Computed values

| crystal | symmetry | system | theory | remark | result |
|---|---|---|---|---|---|
| MgPo (magnesium polonide) | F-43m | (110)-oriented surface | r²SCAN+rVV10 | - | surface energy 0.39 J/m² |
| double perovskite Sr2NiIrO6(011) slab | P2_1/c | - | r²SCAN+U | may be polar | surface energy 1.34 J/m² |
| Zn5Co2O8 | R3m | - | r²SCAN+U | - | volume 11.2 Å³ per atom |
| V4O5 | I4/m | - | r²SCAN+U | - | formation energy -2.34 eV per atom |